Computed values

1. TiHfCSi in R3m, at 6 GPa: PET-MAD-S 1.6 (machine-learned potential) mean atomic volume 13.8 A^3/atom
2. Cd2STe in P3m1, +2% biaxial strain in the (0001) plane: Stillinger-Weber (force field) (remark: without LO-TO splitting) highest-frequency Γ mode without LO–TO splitting 338 cm⁻¹
3. RuNi<sub>3</sub>Ge<sub>3</sub>Si in Pm, monoclinic, under biaxial strain of +1.2% in the (001) plane: r2SCAN+rVV10 electronic density of states near the Fermi level (within about 0.2 eV) 0.254 states/eV per atom
4. SnSi<sub>2</sub>CGe<sub>2</sub> in Imm2, orthorhombic: DFT-PBEsol unit-cell parameter a 3.611 Å, unit cell dimension b 3.836 Å, length of lattice vector c 16.45 Å, ρ 4.840 g/cm3, mean NN distance 2.224 Å
5. K<sub>6</sub>Cl<sub>5</sub>Br in Cmmm, orthorhombic: DFT-PBEsol formation energy -1.92 eV atom⁻¹
6. Mg<sub>4</sub>CBr<sub>4</sub> in I4/mmm, tetragonal: DFT (LDA) (remark: doubtful) reciprocal of the direction-averaged inverse hole effective mass 0.351 m₀
7. Cs<sub>2</sub>HgGeBr<sub>6</sub> in P4/mmm, tetragonal: PET-MAD-S 1.6 (machine-learned potential) min. optical phonon freq. at Γ (imag. as negative) -102.2 cm⁻¹
8. B2 TiZn in Pm-3m: DFT-PBEsol B<sub>0</sub> 126 GPa